Simulation summary

| crystal | symmetry | functional | remark | formation enthalpy [eV per atom] |
|---|---|---|---|---|
| SrPb₅Si₂Cl₄ | C2/m, #12 | DFT (PBEsol) | doubtful: it relaxed to a cell whose proportions differ from the given one's by over 8% | -0.61 |
| BaGeS₂ | Pm, #6 | r2SCAN meta-GGA | - | -1.40 |
| La3ScSe4O4 | C2 | MACE-MPA-0 (machine-learned potential) | - | -2.62 |
| Ti₃AlCo₄ | Im3̄m, #229 | DFT (PBEsol) | - | -0.49 |
| Li₆NI₃ | P3̄m1, #164 | DFT (PBEsol) | - | -0.97 |
| ordered Mg₀.₂₅Hg₀.₇₅S₀.₇₅Te₀.₂₅ | Pmn2₁, #31 | r2SCAN+SOC | - | -0.54 |
| Ti₆N | P3̄1m, #162 | optB88-vdW | - | -0.60 |
| VCo | Pm3̄m, #221 | MS-B86bl | - | -0.23 |
| Mg6IrRh2 | P-3m1 | LAK | - | -0.39 |
| Ru₃ZnSiGe | I4/mmm, #139 | HSE06 hybrid DFT | - | -0.46 |
| InGa₂AsP₂ | I4̄m2, #119 | PET-MAD-S 1.6 (machine-learned potential) | - | -0.43 |
| Au₂Sn | I4/mmm, #139 | HSE06 hybrid DFT | doubtful: it includes the strain energy of another functional's geometry | -0.06 |
| Ga2In4N3As3 | Pmm2 | HSE06 hybrid DFT | - | -0.01 |
| RuCuAl2 | Fm-3m | RPA@r2SCAN | - | -0.42 |
| BaPdTe | F4̄3m, #216 | r2SCAN-L | - | -1.11 |
| BaCdF4 | Cmc21 | PET-MAD-S 1.6 (machine-learned potential) | - | -3.34 |
| V4SnB2Se | P-6m2 | PET-MAD-S 1.6 (machine-learned potential) | - | -0.45 |
| LaZnGa | P6₃/mmc, #194 | DFT (PBEsol) | - | -0.53 |
| ScAgTe₂ | R3m, #160 | HSE06 hybrid DFT | - | -0.99 |
| MgAg₂HfTe₄ | I4̄2m, #121 | optB86b-vdW | doubtful: it includes the strain energy of another functional's geometry | -0.38 |
| Cs2SF4Cl2 | I4/m | AM05 | - | -1.75 |
| SrCa₂In₂As₄ | C2/m, #12 | r2SCAN meta-GGA | - | -0.99 |
| ordered Sn₀.₅Ge₀.₅Se₀.₅Te₀.₅ | R3m, #160 | r2SCAN meta-GGA | - | -0.21 |
| Ti₂Si₃ | P6₃/mmc, #194 | HSE06 hybrid DFT | - | -0.41 |
| ordered Ga₀.₅Al₀.₅P₀.₂₅As₀.₇₅ | R3m, #160 | BEEF-vdW | - | -0.43 |
| HgZn₂Te₃ | C2, #5 | PET-OMat-S (machine-learned potential) | - | -0.26 |
| LaLu3S4TeSe | P1 | r2SCAN meta-GGA | - | -2.19 |
| ordered Mg₀.₄Cd₀.₄Zn₀.₂S | I4̄m2, #119 | PET-MAD-S 1.6 (machine-learned potential) | - | -1.20 |
| ordered Hg₀.₂Zn₀.₈S₀.₂Te₀.₈ | I4̄, #82 | r2SCAN meta-GGA | - | -0.54 |
| TiPtSi | P63mc | DFT-LDA | - | -0.97 |
| ordered Hg₀.₂Zn₀.₈Se₀.₆Te₀.₄ | R3m, #160 | DFT-LDA | doubtful: it includes the strain energy of another functional's geometry | -0.43 |
| Sc2Te | I4/mmm | r2SCAN+SOC | - | -0.88 |